DFT results

Ca$_6$Zn$_5$Ga [Cmmm] | r²SCAN | real part ε$_1$ of the complex permittivity for 633 nm light: -3.0 | imaginary part of the dielectric function at 633 nm: 8.8
AgZn$_4$Al$_2$ [R$\bar{3}$m] | r²SCAN | real part ε$_1$ of the complex permittivity for 633 nm light: -46 | imaginary part of the dielectric function at 633 nm: 21
BaSrGaAl [Amm2] | r²SCAN | real part ε$_1$ of the complex permittivity for 633 nm light: 0.53 | imaginary part of the dielectric function at 633 nm: 11
Nb$_2$Te [P4/nmm] | r2SCAN+rVV10 | real part ε$_1$ of the complex permittivity for 633 nm light: 1.8 | imaginary part of the dielectric function at 633 nm: 24
YScCu$_2$Ge$_2$ [P$\bar{3}$m1] | r²SCAN | real part ε$_1$ of the complex permittivity for 633 nm light: -1.5 | imaginary part of the dielectric function at 633 nm: 17
CuCoPdS$_4$ [Imma] | r²SCAN | real part ε$_1$ of the complex permittivity for 633 nm light: 8.8 | imaginary part of the dielectric function at 633 nm: 18
Cu$_5$AgZn$_2$ [Amm2] | r²SCAN | real part ε$_1$ of the complex permittivity for 633 nm light: -19 | imaginary part of the dielectric function at 633 nm: 7.1
HfCu$_6$Ga$_6$ [Immm] | r²SCAN | real part ε$_1$ of the complex permittivity for 633 nm light: -1.3 | imaginary part of the dielectric function at 633 nm: 24
MgZr$_2$C [R$\bar{3}$m] | r²SCAN | real part ε$_1$ of the complex permittivity for 633 nm light: -1.7 | imaginary part of the dielectric function at 633 nm: 19
SrAu$_6$In$_4$ [P$\bar{6}$] | r²SCAN | real part ε$_1$ of the complex permittivity for 633 nm light: -15 | imaginary part of the dielectric function at 633 nm: 13
Sr$_2$Ir$_2$Ga$_2$B [C2/m] | r²SCAN | real part ε$_1$ of the complex permittivity for 633 nm light: 2.8 | imaginary part of the dielectric function at 633 nm: 12
Pt$_2$SnSb [Pmma] | r²SCAN | real part ε$_1$ of the complex permittivity for 633 nm light: -11 | imaginary part of the dielectric function at 633 nm: 16
In$_4$Sb$_3$As [P$\bar{4}$3m] | r2SCAN+rVV10 | real part ε$_1$ of the complex permittivity for 633 nm light: 13 | imaginary part of the dielectric function at 633 nm: 11
ScTaP [Pnma] | r²SCAN | real part ε$_1$ of the complex permittivity for 633 nm light: 4.0 | imaginary part of the dielectric function at 633 nm: 23
Sc$_2$Pt$_3$ [Fdd2] | r²SCAN | real part ε$_1$ of the complex permittivity for 633 nm light: 6.1 | imaginary part of the dielectric function at 633 nm: 25
Hf$_4$Ir$_7$Ga$_6$ [Im$\bar{3}$m] | r²SCAN | real part ε$_1$ of the complex permittivity for 633 nm light: 29 | imaginary part of the dielectric function at 633 nm: 20
SbAs$_2$P [R3m] | r2SCAN+rVV10 | real part ε$_1$ of the complex permittivity for 633 nm light: 8.6 | imaginary part of the dielectric function at 633 nm: 32
PtAg$_2$Au$_9$ [P4/mmm] | r²SCAN | real part ε$_1$ of the complex permittivity for 633 nm light: -9.9 | imaginary part of the dielectric function at 633 nm: 8.2
In$_4$GaSn [C2/m] | r²SCAN | real part ε$_1$ of the complex permittivity for 633 nm light: -34 | imaginary part of the dielectric function at 633 nm: 29
CuTi$_4$S$_8$ [F$\bar{4}$3m] | r²SCAN | real part ε$_1$ of the complex permittivity for 633 nm light: 4.7 | imaginary part of the dielectric function at 633 nm: 8.2
MgIn$_3$Sn$_4$ [P4/mmm] | r²SCAN | real part ε$_1$ of the complex permittivity for 633 nm light: -38 | imaginary part of the dielectric function at 633 nm: 24
Sc$_4$PdInGa$_2$ [R$\bar{3}$m] | r²SCAN | real part ε$_1$ of the complex permittivity for 633 nm light: 1.9 | imaginary part of the dielectric function at 633 nm: 15
ScTe$_2$ [Cmcm] | r2SCAN+rVV10 | real part ε$_1$ of the complex permittivity for 633 nm light: 10 | imaginary part of the dielectric function at 633 nm: 12
TaRu$_5$ [Cmmm] | r²SCAN | real part ε$_1$ of the complex permittivity for 633 nm light: -6.0 | imaginary part of the dielectric function at 633 nm: 40